Simulation summary

NiCu$_3$Al (11$\bar{2}$0) (R3m) (d$_{slab}$ = 7.8 Å) was studied in GGA-PBEsol, where its specific surface energy equals 1.68 J/m². The (010) surface of NaCdAs (Pnma) (8.9 Å film) was studied in HSE06 hybrid DFT (remark: doubtful: it includes the strain energy of another functional's geometry), where its specific surface energy equals 0.49 J/m². a RbK₂NbO₄(100) slab (#121) (8.9 Å film) was studied in HSE06 hybrid DFT (remark: doubtful: it includes the strain energy of another functional's geometry), where its specific surface energy equals 0.48 J/m². Within GGA-PBEsol, Ta$_2$Ru$_3$Al (101) (P4/mmm) (d$_{slab}$ = 11.8 Å) is found to have a specific surface energy of 3.17 J/m².